Calculated properties

At the PBE+U level, Li2MnF4 (C2/m) shows an energy of formation of -3.09 eV per atom. According to r²SCAN, NaCu2F6 (Imma) has a net moment of 0.03 μB per atom. At the r²SCAN level, CaNpF6 (Pmn21) (remark: the magnetic order is undecided) shows a largest atomic moment of 2.60 μB, a magnetisation of 0.34 T and a lead of parallel spins over the best other order of 0.0 meV per magnetic atom. At the r²SCAN+rVV10 level, K4ZnBi2 (C2221) shows a density of 3.81 g/cm³, an energy above competing phases of -25 meV/atom and a cohesive energy of 1.96 eV/atom. According to HSE06, V2IBr3 (Pc) has a calculated least direct gap of 3.41 eV. At the r²SCAN level, Ba2La2Cu2HgSiO10 (Fmm2) shows a largest atomic moment of 0.44 μB, a magnetisation of 0.00 T and a lead of parallel spins over the best other order of -51 meV per magnetic atom. At the r²SCAN level, Cu11O6 (P-3m1) shows an energy of formation of -0.48 eV per atom. According to r²SCAN+rVV10, K2Fe3CuAs4 (Ima2) has a density of 4.84 g/cm³, an energy above competing phases of 9 meV/atom, a cohesive energy of 3.65 eV/atom and a states at Fermi level of 0.42 per eV per atom. At the PBEsol+DMFT at 600 K level, wolframite NiWO4 shows a magnetic ions' share of the states at the poorer edge of that gap of 12 %. According to DD-r²SCANH, LiSiBO4 (P1) has an excess of the least direct gap over the band gap by DD-r2SCANH of 0.13 eV. At the HSE06 level, KNaLaTaO5 (P4/nmm) shows a calculated band gap of 5.15 eV. According to GGA-PBE, ThFe2B2 (I4/mmm) has a net moment of 0.00 μB per atom. At the r²SCAN level, Cs2Ag3HfF12 (R-3m) shows a net moment of 0.06 μB per atom. According to r²SCAN, MgZnTi2O6 (R-3) has a volume of 10.3 Å³ per atom. At the rev-vdW-DF2 level, PCl5 (P-43m) shows a volume of 29.7 Å³ per atom. At the r²SCAN+U+rVV10 level, Tl2NiMnCl6 (P4/mmm) shows a volume of 23.4 Å³ per atom.